{"formula": "CdHg4Se2Te3", "sg": "R3m, No. 160", "xc": "Stillinger-Weber (force field)", "shear modulus (Hill average) [GPa]": 17.29, "Young's modulus (Hill average) [GPa]": 46.08, "elastic constant C11 [GPa]": 70.97, "elastic constant C12 [GPa]": 34.21, "elastic constant C13 [GPa]": 32.17, "elastic constant C33 [GPa]": 74.38}
{"formula": "Zn2Au2Ca3Sb4", "sg": "P-3m1, No. 164", "xc": "WC", "density of states within about 0.4 eV of the Fermi level [states/eV per atom]": 0.140}
{"formula": "Al2Ga5N7", "sg": "Imm2, No. 44", "case": "Imm2 order with 29% unlike pairs", "xc": "SOGGA", "computed band gap [eV]": 2.08}
{"formula": "SnLaSbO6", "sg": "P-31c, No. 163", "xc": "HSE12", "computed band gap [eV]": 5.61}
{"formula": "W3NbSe7Te", "sg": "P3m1, No. 156", "xc": "HSE06+D3(BJ)", "volume [Å³ per atom]": 19.8}
{"formula": "GaB2NSb2", "sg": "P3m1, No. 156", "xc": "PET-MAD-S 1.6 (machine-learned potential)", "energy of formation [eV per atom]": 0.12}
{"formula": "ZrAl6", "sg": "Fm-3m", "xc": "HSE", "volume [Å³ per atom]": 18.6}
{"formula": "NiPbC2O6", "sg": "R-3m, No. 166", "xc": "B1WC", "largest spin moment on one atom [μB]": 1.729}
{"formula": "Mo4WSc", "sg": "C2/m, No. 12", "case": "+2% uniaxial strain along [001], other dimensions held", "xc": "GGA-PBEsol", "density of states within about 0.2 eV of the Fermi level [states/eV per atom]": 0.691, "energy relative to the unstrained cell [meV/atom]": 7.193, "uniaxial stress, positive in tension [GPa]": 7.182}
{"formula": "Sn4PdNiOs2Ta4", "sg": "I-4, No. 82", "case": "+3% biaxial strain in the (001) plane", "xc": "HSE", "volume [Å³ per atom]": 19.9}
{"formula": "BaSrLaBiO6", "sg": "Cm", "xc": "evGW0@r2SCAN", "computed smallest direct gap [eV]": 4.360, "median energy of the optical transitions [eV]": 9.930}
{"formula": "CuAgIrBr6", "sg": "R3", "xc": "rVV10", "remark": "doubtful: the smearing may have much effect on the result", "spin polarisation near the Fermi level [%]": -39.86, "largest spin moment on one atom [μB]": 0.299}
{"formula": "La5As4Bi", "sg": "I4/mmm", "case": "-3% uniaxial strain along [110]", "xc": "AM05", "density of states within about 0.2 eV of the Fermi level [states/eV per atom]": 0.108}
{"formula": "Pd2Ti", "sg": "I4/mmm, No. 139", "case": "at 15 GPa", "xc": "GGA-PBEsol", "density of states within about 0.2 eV of the Fermi level [states/eV per atom]": 0.641, "mean Fermi velocity [10⁵ m/s]": 3.523}
{"formula": "PbLi2F6", "sg": "P321, No. 150", "xc": "GW (G₀W₀@r2SCAN)", "computed smallest direct gap [eV]": 6.785}
{"formula": "Zn2HfGeO6", "sg": "R3", "xc": "SevenNet-0 (machine-learned potential)", "shear modulus (Hill average) [GPa]": 66.38, "Young's modulus (Hill average) [GPa]": 177.3, "elastic constant C11 [GPa]": 291.0, "elastic constant C12 [GPa]": 165.4, "elastic constant C13 [GPa]": 118.7, "elastic constant C33 [GPa]": 248.1}
{"formula": "LiMg3Ba4", "sg": "P4/mmm, No. 123", "xc": "PET-OMAD-S (machine-learned potential)", "bulk modulus [GPa]": 14}
{"formula": "PtMg2O4", "sg": "Cmmm, No. 65", "xc": "GGA-PBEsol", "computed smallest direct gap [eV]": 1.869}
{"formula": "Ti7Ni", "sg": "I4/mmm", "xc": "GGA-PBEsol", "reflectance at 589 nm [%]": 58.00, "refractive index at 589 nm": 2.708, "extinction coefficient at 589 nm": 3.470, "refractive index at 193 nm": 1.028, "extinction coefficient at 193 nm": 1.823}
{"formula": "zinc-blende GaSb", "sg": "F-43m", "case": "-1.6% biaxial strain in the (001) plane", "xc": "LDA", "energy relative to the unstrained cell [meV/atom]": 4.122, "mean in-plane stress, positive in tension [GPa]": -1.516}
{"formula": "SnCd5S5Se", "sg": "Cm, No. 8", "case": "on the lattice of Cd5ZnS5Se", "xc": "GGA-PBEsol", "remark": "doubtful", "hole mass (harmonic mean over directions) [m_e]": 1.636}
{"formula": "Ni2SbPO8", "sg": "Imm2", "xc": "HSE", "energy of formation [eV per atom]": -1.33}
{"formula": "CoMn", "sg": "Pm-3m, No. 221", "case": "+4.5% uniaxial strain along [001]", "xc": "r²SCAN", "volume [Å³ per atom]": 11.8}
{"formula": "Ba2AgAl", "sg": "R3m", "xc": "r2SCAN+rVV10", "density of states within about 0.2 eV of the Fermi level [states/eV per atom]": 0.769, "mean Fermi velocity [10⁵ m/s]": 2.728}